Calculated properties

transition-state theory on r2SCAN+rVV10 gives the reaction Si-CH3 + H2S → Si-SH + CH4 of one molecule with one Si-CH3 bond in Si27C18O45H54 supercell representing low-k OSG (SiCOH) with 2 terminal methyls per 3 Si (at one 1.84 Å bond picked for a low transition state, with the attacked Si bonded to 3 O and 1 C, and the leaving C to 3 H and 1 Si at angles of 109°, 112° and 112° to the bond) (remark: not checked against measurements; the glass is a bond-switching model; no tunnelling or back reaction) a log₁₀(k0/s⁻¹) at 900 °C, with the zero-point term absorbed into the prefactor k0 of 11.9.

transition-state theory on r2SCAN+rVV10 gives the reaction Si-H + H2 → Si-H + H2 of one molecule with one Si-H bond in amorphous hydrogenated silicon carbonitride (a-SiCN:H) containing 39 at.% hydrogen (Si36N22C28H54 model) (at one 1.5 Å bond picked as typical, with the attacked Si bonded to 1 H, 1 N and 2 C, and the leaving H to 1 Si) (remark: not checked against measurements; the glass is a bond-switching model; other bonds change too; no tunnelling or back reaction) a log₁₀(k0/s⁻¹) at 25 °C, with the zero-point term absorbed into the prefactor k0 of 9.4, a base-10 logarithm of the unimolecular rate constant in s⁻¹ for reaction of the pre-reactive complex at 400 °C of -10.5, a lg r at 400 °C (reaction frequency r per bond in s⁻¹, gas uptake equilibrated at 1 bar) of -12.4, a log₁₀(k0/s⁻¹) at 400 °C, with the zero-point term absorbed into the prefactor k0 of 9.1, a base-10 logarithm of the unimolecular rate constant in s⁻¹ for reaction of the pre-reactive complex at 900 °C of -2.4 and a lg r at 900 °C (reaction frequency r per bond in s⁻¹, gas uptake equilibrated at 1 bar) of -4.2.

transition-state theory on r2SCAN+rVV10 predicts that the reaction Si-O + NH3 → Si-NH2 + H-O of one molecule with one Si-O bond in Si40O40N18C10H14 model of amorphous SiOCN with 11 at.% hydrogen (at one 1.65 Å bond picked for a low transition state and for a low product, with the attacked Si bonded to 2 O and 2 N, and the leaving O to 2 Si at an angle of 134° to the bond) (remark: not checked against measurements; the glass is a bond-switching model; no tunnelling or back reaction) has a log₁₀(k0/s⁻¹) at 25 °C, with the zero-point term absorbed into the prefactor k0 of 10.4, a base-10 logarithm of the unimolecular rate constant in s⁻¹ for reaction of the pre-reactive complex at 400 °C of 3.4, a lg r at 400 °C (reaction frequency r per bond in s⁻¹, gas uptake equilibrated at 1 bar) of 2.0, a log₁₀(k0/s⁻¹) at 400 °C, with the zero-point term absorbed into the prefactor k0 of 10.2, a base-10 logarithm of the unimolecular rate constant in s⁻¹ for reaction of the pre-reactive complex at 900 °C of 6.2 and a lg r at 900 °C (reaction frequency r per bond in s⁻¹, gas uptake equilibrated at 1 bar) of 3.2.

transition-state theory on r2SCAN+rVV10 predicts that the reaction Si-N + H2 → Si-H + H-N of one molecule with one Si-N bond in hydrogenated amorphous silicon nitride (SiN:H) with 20% H (modelled as Si44N62H26) (at one 1.71 Å bond picked as typical, with the attacked Si bonded to 4 N, and the leaving N to 3 Si at angles of 117° and 126° to the bond) (remark: not checked against measurements; the glass is a bond-switching model; the attacked bond doesn't fully break; no tunnelling or back reaction) has a log₁₀(k0/s⁻¹) at 25 °C, with the zero-point term absorbed into the prefactor k0 of 11.9, a base-10 logarithm of the unimolecular rate constant in s⁻¹ for reaction of the pre-reactive complex at 400 °C of -7.0, a lg r at 400 °C (reaction frequency r per bond in s⁻¹, gas uptake equilibrated at 1 bar) of -14.0, a log₁₀(k0/s⁻¹) at 400 °C, with the zero-point term absorbed into the prefactor k0 of 12.0, a base-10 logarithm of the unimolecular rate constant in s⁻¹ for reaction of the pre-reactive complex at 900 °C of 1.0 and a lg r at 900 °C (reaction frequency r per bond in s⁻¹, gas uptake equilibrated at 1 bar) of -5.3.

transition-state theory on r2SCAN+rVV10 gives the reaction Si-O + H2O → Si-OH + H-O of one molecule with one Si-O bond in amorphous SiO2 of ordinary density, built by bond switching (at one 1.62 Å bond picked for a low transition state, with the attacked Si bonded to 4 O, and the leaving O to 2 Si at an angle of 122° to the bond) (remark: not checked against measurements; the glass is a bond-switching model; the attacked bond doesn't fully break; no tunnelling or back reaction) a log₁₀(k0/s⁻¹) at 25 °C, with the zero-point term absorbed into the prefactor k0 of 14.8, a base-10 logarithm of the unimolecular rate constant in s⁻¹ for reaction of the pre-reactive complex at 400 °C of 7.0, a lg r at 400 °C (reaction frequency r per bond in s⁻¹, gas uptake equilibrated at 1 bar) of 2.8, a log₁₀(k0/s⁻¹) at 400 °C, with the zero-point term absorbed into the prefactor k0 of 13.7, a base-10 logarithm of the unimolecular rate constant in s⁻¹ for reaction of the pre-reactive complex at 900 °C of 9.6 and a lg r at 900 °C (reaction frequency r per bond in s⁻¹, gas uptake equilibrated at 1 bar) of 3.8.